{"formula": "tungsten phosphide (WP)", "sg": "I41md", "case": "(100) slab, 8.0 Å film", "xc": "PET-OMat-S (machine-learned potential)", "E_surf [J/m^2]": 2.20}
{"formula": "FeAuSe2", "sg": "R3m", "xc": "SevenNet-0 (machine-learned potential)", "lowest optical-branch frequency at the BZ center (negative for an imaginary mode) [1/cm]": 38.90}
{"formula": "TlI", "sg": "Fm-3m", "case": "(001) surface, 10.7 Å film", "xc": "revPBE", "E_surf [J/m^2]": 0.03}
{"formula": "YLu2N3 (010)", "sg": "Immm", "case": "7.2 Å film", "xc": "DFT-PBE", "ionization potential [eV]": 3.14}